First-principles data

Formula, System, Theory, Remark, C_Q (e²qQ/h) of ¹⁷O [MHz]
amorphous InGaZnO4 generated with a cooling rate of 270 K/ps, "O atom (bonded to 2 In, 1 Ga and 1 Zn at 1.89 to 2.24 Å), defect-free, quenched sample 2", r2SCAN with semicore states, such values missed their lab check; a learned potential made the glass, 2.20